DFT results

| Compound | Symmetry | Case | Theory | Remark | Result |
|---|---|---|---|---|---|
| Hf$_{10}$Mo$_{3}$Si | P6$_{3}$/mmc | - | DFT (r2SCAN) | - | magnetization M 0.00 μ_B/atom |
| Na$_{2}$CoSi$_{4}$O$_{10}$ | P$\bar{1}$ | - | r2SCAN+U | the magnetic order is undecided | largest site-resolved magnetic moment 2.59 Bohr magnetons; volume magnetization μ$_{0M}$ 0.16 T; energy advantage of parallel spin alignment over the best alternative arrangement 0.0 meV per magnetic atom |
| Na$_{2}$MgSnS$_{4}$ | P2/m | - | DFT (r2SCAN) | - | formation energy per atom -1.19 eV atom⁻¹ |
| S3O4Cl4 | P1 | - | rev-vdW-DF2 | - | theoretical density 1.93 g/cm³ |
| ordered Cs$_{0.5}$K$_{0.5}$H | R$\bar{3}$m | - | hybrid DFT (HSE06) | - | theoretical E$_{g}$ 3.48 eV |
| LuBiWO$_{6}$ | P2$_{1}$ | - | hybrid DFT (HSE06) | - | theoretical lowest direct bandgap 3.79 eV; theoretical density 8.93 g/cm³; energy relative to competing phases 65 meV per atom |
| HfMnPt$_{2}$ | Fm$\bar{3}$m | - | DFT (r2SCAN) | - | V/N 16.8 A^3/atom |
| Cs5Ag2F8 | Immm | - | DFT-PBE | - | V/N 27.1 A^3/atom |
| Ta$_{5}$Ni$_{2}$Ge$_{3}$ | Cmc2$_{1}$ | - | DFT (r2SCAN) | - | V/N 15.4 A^3/atom |
| Cs$_{2}$Ba$_{2}$V$_{3}$F$_{12}$ | P$\bar{3}$ | - | r2SCAN+rVV10 | - | largest site-resolved magnetic moment 2.17 Bohr magnetons; volume magnetization μ$_{0M}$ 0.00 T; energy advantage of parallel spin alignment over the best alternative arrangement -109 meV per magnetic atom |
| CsLuZn3Se5 | R3m | - | r2SCAN+rVV10 | - | formation energy per atom -1.26 eV atom⁻¹ |
| NaTmYb2O4 | Cmmm | - | DFT (r2SCAN) | 4f moments left out | magnetization M 0.00 μ_B/atom |
| Fe$_{3}$VO$_{6}$ | Pna2$_{1}$ | - | hybrid DFT (HSE06) | - | theoretical lowest direct bandgap 1.96 eV; theoretical density 4.93 g/cm³ |
| lanthanum metaborate | R3 | spin-unpolarized | DFT-PBE | - | shear modulus of elasticity 94 GPa; modulus of elasticity 234 GPa |
| platinum difluoride | Immm | - | r2SCAN+rVV10 | - | formation energy per atom -1.07 eV atom⁻¹ |
| lithium zinc arsenide | P6$_{3}$mc | - | DFT (r2SCAN) | - | shear modulus of elasticity 39 GPa; modulus of elasticity 97 GPa |
| M'-yttrium tantalate | P2/c | - | DFT-PBE | - | magnetization M 0.00 μ_B/atom |
| Tl$_{5}$Se$_{2}$Cl | I4/mcm | - | r2SCAN+rVV10 | - | V/N 29.1 A^3/atom |
| Rb4ZnCrSe4 | Cmme | - | DFT-PBE | - | V/N 33.7 A^3/atom |
| SrMn2Sb2 | P-3m1 | - | DFT (r2SCAN) | - | largest site-resolved magnetic moment 4.26 Bohr magnetons; volume magnetization μ$_{0M}$ 0.00 T; energy advantage of parallel spin alignment over the best alternative arrangement -220 meV per magnetic atom |
| CsRbZrF$_{6}$ | F$\bar{4}$3m | - | DFT (r2SCAN) | - | V/N 20.6 A^3/atom |
| dirhenium heptoxide | C2/m | - | r2SCAN+rVV10 | - | shear modulus of elasticity 29 GPa; modulus of elasticity 68.1 GPa |
| OsBeSi | I4mm | - | DFT (r2SCAN) | - | formation energy per atom -0.51 eV atom⁻¹ |
| GdYI$_{5}$Br | P1 | - | r2SCAN+rVV10 | the magnetic order is undecided | magnetization M 0.88 μ_B/atom |